{"formula": "Ag5Sn", "sg": "R32", "xc": "AM05", "lowest zone-center optical phonon frequency (negative if imaginary) [cm-1]": 72.20}
{"formula": "Ga2Mg3Pd4", "sg": "P-3m1, No. 164", "case": "biaxially strained by +2.4% in the (0001) plane", "xc": "DFT-LDA", "DOS near E_F (about ±0.2 eV) [states/eV per atom]": 0.374}
{"formula": "C3HfSiTa2", "sg": "R3m, No. 160", "xc": "SevenNet-l3i5 (machine-learned potential)", "bulk modulus B [GPa]": 211}
{"formula": "TiAu3", "sg": "Pm-3m", "xc": "EAM (force field)", "longitudinal wave velocity of the polycrystalline aggregate [km/s]": 3.402, "polycrystalline shear wave velocity [km/s]": 1.277, "Debye temperature from elastic constants [K]": 166.2}
{"formula": "AlAuSi2V4", "sg": "P-6m2, No. 187", "xc": "DFT (PBEsol)", "remark": "without LO-TO splitting", "ω_max(Γ) [cm-1]": 469}
{"formula": "C4H16Cl6N2Pt", "sg": "Immm, No. 71", "xc": "r2SCANh", "computed minimum direct band gap [eV]": 3.416}
{"formula": "CdGeSe4Zn", "sg": "I-4, No. 82", "case": "(001) in-plane biaxial strain of -4.5%, no out-of-plane cell relaxation", "xc": "PBEsol+D3", "remark": "doubtful", "hole effective mass (harmonic mean over directions) [m0]": 0.524}
{"formula": "PbPdTi", "sg": "F-43m, No. 216", "xc": "DFT (PBEsol)", "V/N [Å³ per atom]": 20}
{"formula": "AlCa2O6Ta", "sg": "Fm-3m, No. 225", "case": "keeping the Sr2AlTaO6 lattice", "xc": "DFT (r2SCAN)", "effective mass of electrons [m0]": 0.85}
{"formula": "Ta2SnO6", "sg": "C2/c", "xc": "hybrid DFT (HSE06)", "minimum first-shell distance around O [angstrom]": 1.865, "longest O–neighbour distance in the first coordination sphere [angstrom]": 2.144}
{"formula": "O3SiZn", "sg": "Cmcm, No. 63", "xc": "SevenNet-l3i5 (machine-learned potential)", "remark": "without LO-TO splitting", "ω_max(Γ) [cm-1]": 724}
{"formula": "AuGaSTe", "sg": "R3m", "xc": "rev-vdW-DF2", "enthalpy of formation [eV/atom]": -0.1}
{"formula": "Hf3Si4Ta3", "sg": "Amm2, No. 38", "case": "under uniaxial strain of -2% in the [100] direction", "xc": "PET-OMAD-S (machine-learned potential)", "ΔE vs. the undeformed cell [meV atom⁻¹]": 3.683, "axial stress under uniaxial loading (tensile positive) [GPa]": -3.615}
{"formula": "AgIn4Ni2", "sg": "R-3m, No. 166", "xc": "DFT (r2SCAN)", "enthalpy of formation [eV/atom]": -0.1}
{"formula": "TiAg", "sg": "P4/mmm", "xc": "rev-vdW-DF2", "remark": "doubtful: it includes the strain energy of another functional's geometry", "total-energy difference E − E(ordered R-3m) [meV atom⁻¹]": -64.54}
{"formula": "LiNCO", "sg": "Pm", "xc": "rev-vdW-DF2", "strong optical absorption onset E_onset at 10 μm⁻¹ [eV]": 4.769, "R at 589 nm [%]": 10.50, "optical constant n at 589 nm": 1.959, "optical extinction coefficient at a wavelength of 589 nm": 0.000, "optical constant n at 193 nm": 2.358, "optical extinction coefficient at a wavelength of 193 nm": 1.880}
{"formula": "BrO6SrTl", "sg": "P312, No. 149", "xc": "DFT (PBEsol)", "remark": "without LO-TO splitting", "ω_max(Γ) [cm-1]": 633}
{"formula": "C14H6Br2O2", "sg": "P-1, No. 2", "case": "pressurized to 4 GPa", "xc": "r2SCAN+D3(BJ)", "remark": "doubtful", "effective mass of electrons [m0]": 2.15}
{"formula": "CoCu2S3", "sg": "Pmmn, No. 59", "case": "under uniaxial strain of +0.5% in the [001] direction", "xc": "DFT (r2SCAN)", "lattice parameter a [angstrom]": 3.734, "lattice parameter b [angstrom]": 11.20, "lattice parameter c [angstrom]": 5.138, "ρ [g/cm3]": 4.363, "average distance from each atom to its closest neighbor [angstrom]": 2.148, "minimum first-shell distance around Cu [angstrom]": 2.231}
{"formula": "NV2", "sg": "P42/mnm, No. 136", "measured": "NV2 (P-31m): formation enthalpy -264.5 kJ/mol (298 K)", "xc": "PET-MAD-S 1.6 (machine-learned potential)", "enthalpy of formation [eV/atom]": -1.1}
{"formula": "AlC2GeW4", "sg": "P-6m2, No. 187", "xc": "DFT (r2SCAN)", "DOS near E_F (about ±0.2 eV) [states/eV per atom]": 0.535, "Hill-averaged shear modulus G_H [GPa]": 95.55, "Young's modulus (Voigt–Reuss–Hill average) [GPa]": 251.3, "elastic tensor component C11 [GPa]": 326.4, "elastic tensor component C12 [GPa]": 116.3, "elastic tensor component C13 [GPa]": 207.7}
{"formula": "Ag3V", "sg": "Pm-3m, No. 221", "xc": "DFT (r2SCAN)", "Debye temperature from elastic constants [K]": 234.8}
{"formula": "AlGaS2Te", "sg": "Pmm2, No. 25", "xc": "SevenNet-l3i5+D3(BJ) (machine-learned potential)", "V/N [Å³ per atom]": 25}
{"formula": "BaCaInO6Ru", "sg": "F-43m, No. 216", "case": "keeping the BaCaRuAlO6 lattice", "xc": "hybrid DFT (HSE06)", "maximum local spin moment [μ_B]": 1.734}